Computed values

evGW@r2SCAN run on K3Cd2F7 (I4/mmm), lattice fixed to that of K3Zn2F7 finished: calculated E_gap = 7.75 eV